First-principles data

Calculations on MgBa2O2Cl2 (I4/mmm, No. 139) with r²SCAN shifted to the HSE06 gap yield a RI at 589 nm (polarization ⊥ c) of 1.84 and a refractive index along the c axis at 589 nm of 1.89. With r2SCAN, we obtain for Ti2CoPt (P4/mmm) an average QTAIM atomic volume of Ti of 9.9 Å³, an average QTAIM atomic volume of Co of 16.6 Å³ and an average QTAIM atomic volume of Pt of 21.3 Å³. Calculations on In4Mg6Ba (P-6m2, No. 187) with r2SCAN yield a Ba 5d projected DOS at the Fermi level (states/eV per Ba atom) of 0.39, an In 5s projected DOS at the Fermi level (states/eV per In atom) of 0.039 and an In 5p projected DOS at the Fermi level (states/eV per In atom) of 0.50. With r2SCAN, we obtain for 119Sn Mössbauer spectroscopy of Sn2Ca5 (Ibam, No. 72) a δ_IS (Sn, rel. to CaSnO3 or SnO2) of 1.79 mm/s and a Sn quadrupole splitting of 0.31 mm/s. Calculations on AgBa2F6 (Cmce, No. 64) with r²SCAN shifted to the HSE06 gap yield a static refractive index n(0) of 1.69, an optical dielectric constant of 2.86, an index of refraction at 589 nm of 1.77, an optical anisotropy Δn in the long-wavelength limit of 0.060, a Δn at 589 nm of 0.143 and an Abbe number of 6.1. With r2SCAN, we obtain for Ce3Cu4As4O2 (I4/mmm) a total magnetic moment per atom of 0.00 μB/atom. With r2SCAN, we obtain for Sr6HfO8 (Fm-3m) a Pugh's ratio B/G of 1.59, a longitudinal speed of sound of 5.70 km s⁻¹, a S-wave velocity V_S of 3.33 km s⁻¹, a mean sound speed of 3.70 km s⁻¹, a θ_D of 425 K and a minimum lattice thermal conductivity κ_min of 1.0 W m-1 K-1. Calculations on CsNa2BN2 (I4/mmm) with r²SCAN shifted to the HSE06 gap yield a RI at 589 nm (polarization ⊥ c) of 1.86 and a refractive index along the c axis at 589 nm of 2.02.